Simulation summary

Q: What does PBEsol ΔSCF on r2SCAN geometries give for a F atom occupying an O lattice site paired with a Ta atom occupying a Hf lattice site (F_O–Ta_Hf) in ordered Hf0.5Zr0.5O2 (space group Pc) (polar orthorhombic phase, Hf and Zr in alternate (001) planes, charge -2, on the O site with 2 Hf at 2.13 to 2.25 Å and 2 Zr at 2.13 to 2.26 Å, atom: Ta with 6 O at 2.02 to 2.60 Å and 1 Zr at 2.93 Å, part of the defect) (remark: such values missed their lab check, which had only other elements; the frozen core may make Ta's shifts 10 to 20% too large)?
A: The ΔEB(Ta 4f) relative to Ta_Hf (q = +1) is -3.12 eV.